Computed values

Compound & Space group & Method & Result & measured \\
\hline
KTlCu$_{2}$O$_{2}$ & Imm2 & r2SCAN, averaged at 300 K & average hole effective mass 1.449 m_0 & - \\
Zn3Te2I2 & Pmn21 & r2SCAN+D4, averaged at 300 K & average hole effective mass 1.15 m_0 & - \\
Al$_{2}$Ge$_{2}$O$_{7}$ & C2/m & a calculation of effective masses (r2SCAN on HSE06's structure, without spin-orbit coupling) & average hole effective mass 5.50 m_0; conduction-band density of states effective mass 0.43 m_0; smallest principal value of the conduction-band effective mass tensor 0.36 m_0; largest principal value of the conduction-band effective mass tensor 0.57 m_0; splitting between the lowest and next conduction bands at the conduction band minimum 2.39 eV; valence-band DOS effective mass 10.38 m_0 & - \\
BiInBr$_{6}$ & R$\bar{3}$ & r2SCAN+rVV10, averaged at 300 K & average hole effective mass 2.27 m_0 & - \\
LaInOI$_{2}$ & P4/nmm & r2SCAN, averaged at 300 K & average hole effective mass 0.97 m_0 & - \\
ThWO$_{4}$(TeO$_{3}$) & P2$_{1}$/c & r2SCAN, averaged at 300 K & average hole effective mass 1.45 m_0 & - \\
KSb & P2$_{1}$/c & r2SCAN+rVV10, averaged at 300 K & average hole effective mass 2.06 m_0 & - \\
α-BiBr & C2/m & r2SCAN+D4, averaged at 300 K & average hole effective mass 0.61 m_0 & - \\
LuCl$_{3}$ & R$\bar{3}$ & a calculation of effective masses (r2SCAN on HSE06+D3's structure, without spin-orbit coupling) & average hole effective mass 1.60 m_0; conduction-band density of states effective mass 5.79 m_0; smallest principal value of the conduction-band effective mass tensor 1.34 m_0; largest principal value of the conduction-band effective mass tensor 7.49 m_0; splitting between the lowest and next conduction bands at the conduction band minimum 0.42 eV; valence-band DOS effective mass 2.26 m_0 & - \\
Li5BiO5 & C2/m & r2SCAN, averaged at 300 K & average hole effective mass 1.34 m_0 & - \\
BaCd2As2 & I4/mmm & r2SCAN, averaged at 300 K & average hole effective mass 0.18 m_0 & - \\
CaBi$_{2}$Br$_{2}$ & P$\bar{3}$m1 & r2SCAN+rVV10, averaged at 300 K & average hole effective mass 0.37 m_0 & - \\
PbV$_{2}$O$_{6}$ & R3m & r2SCAN, averaged at 300 K & average hole effective mass 1.22 m_0 & - \\
CrOBr & Pmmn & r2SCAN+U+rVV10, averaged at 300 K & average hole effective mass 1.07 m_0 & - \\
Sr2GaGeN & P21/m & a calculation of effective masses (r2SCAN on HSE06's structure, without spin-orbit coupling) & average hole effective mass 0.22 m_0; conduction-band density of states effective mass 1.53 m_0; smallest principal value of the conduction-band effective mass tensor 0.36 m_0; largest principal value of the conduction-band effective mass tensor 2.35 m_0; splitting between the lowest and next conduction bands at the conduction band minimum 0.06 eV; valence-band DOS effective mass 0.56 m_0 & - \\
GeTe & Pnma & r2SCAN+rVV10, averaged at 300 K & average hole effective mass 0.25 m_0 & GeTe (R3m): hole mass 0.3 m_e (2e+20 carriers per cm³, density-of-states) \\
ScMoCrGa & P42/mmc & r2SCAN+rVV10, averaged at 300 K & average hole effective mass 1.16 m_0 & - \\
Cu$_{9}$Ga$_{13}$S$_{24}$ & P$\bar{4}$ & a calculation of effective masses (r2SCAN on HSE06+D3's structure, without spin-orbit coupling) & average hole effective mass 2.62 m_0; conduction-band density of states effective mass 0.45 m_0; smallest principal value of the conduction-band effective mass tensor 0.33 m_0; largest principal value of the conduction-band effective mass tensor 5.19 m_0; splitting between the lowest and next conduction bands at the conduction band minimum 0.38 eV; valence-band DOS effective mass 2.54 m_0 & - \\
SnGeS2 & Pmc21 & a calculation of effective masses (r2SCAN on HSE06's structure, without spin-orbit coupling) & average hole effective mass 0.67 m_0; conduction-band density of states effective mass 0.68 m_0; smallest principal value of the conduction-band effective mass tensor 0.36 m_0; largest principal value of the conduction-band effective mass tensor 0.62 m_0; splitting between the lowest and next conduction bands at the conduction band minimum 0.60 eV; valence-band DOS effective mass 0.75 m_0 & - \\
Zn$_{2}$P$_{2}$Se$_{6}$ & R$\bar{3}$ & a calculation of effective masses (r2SCAN on HSE06+D3's structure, without spin-orbit coupling) & average hole effective mass 0.70 m_0; conduction-band density of states effective mass 0.26 m_0; smallest principal value of the conduction-band effective mass tensor 0.16 m_0; largest principal value of the conduction-band effective mass tensor 0.80 m_0; splitting between the lowest and next conduction bands at the conduction band minimum 0.82 eV; valence-band DOS effective mass 3.30 m_0 & - \\
ZnSnN$_{2}$ & Pmc2$_{1}$ & a calculation of effective masses (r2SCAN on HSE06's structure, without spin-orbit coupling) & average hole effective mass 1.30 m_0; conduction-band density of states effective mass 0.08 m_0; smallest principal value of the conduction-band effective mass tensor 0.08 m_0; largest principal value of the conduction-band effective mass tensor 0.09 m_0; splitting between the lowest and next conduction bands at the conduction band minimum 2.58 eV; valence-band DOS effective mass 1.67 m_0 & - \\
KZn4AsP2 & R-3m, No. 166 & r2SCAN, averaged at 300 K & average hole effective mass 0.53 m_0 & - \\
Mg$_{2}$NiH$_{4}$ & I$\bar{4}$2m & r2SCAN+rVV10, without spin-orbit coupling, averaged at 300 K & average hole effective mass 0.50 m_0 & - \\
NaNbS$_{2}$ & P$\bar{6}$m2 & r2SCAN+rVV10, averaged at 300 K & average hole effective mass 0.67 m_0 & - \\
NbOBr2 & C2 & r2SCAN+rVV10, averaged at 300 K & average hole effective mass 7.489 m_0 & - \\
K3VO4 & I-42m & r2SCAN, averaged at 300 K & average hole effective mass 5.26 m_0 & - \\
CsLiSn$_{2}$O$_{3}$ & R$\bar{3}$c & r2SCAN+rVV10, averaged at 300 K & average hole effective mass 0.48 m_0 & - \\
GaSe & Pnnm & a calculation of effective masses (r2SCAN on HSE06's structure, without spin-orbit coupling) & average hole effective mass 0.59 m_0; conduction-band density of states effective mass 0.58 m_0; smallest principal value of the conduction-band effective mass tensor 0.20 m_0; largest principal value of the conduction-band effective mass tensor 0.70 m_0; splitting between the lowest and next conduction bands at the conduction band minimum 0.93 eV; valence-band DOS effective mass 1.04 m_0 & GaSe (phase not stated): hole mass 0.5 m_e (density-of-states, approximate value, p-type, Hall constant), electron mass 1.6 m_e (along c) \\
BaGaSbO & P6$_{3}$mc & r2SCAN, averaged at 300 K & average hole effective mass 0.49 m_0 & - \\
Mn$_{2}$SeS & P6$_{3}$/mmc & r2SCAN, averaged at 300 K & average hole effective mass 0.55 m_0 & - \\
alpha-ZrI$_{2}$ & - & r2SCAN+rVV10, averaged at 300 K & average hole effective mass 0.894 m_0 & - \\
demicheleite-(Br) (BiSBr) & - & r2SCAN, averaged at 300 K & average hole effective mass 1.50 m_0 & - \\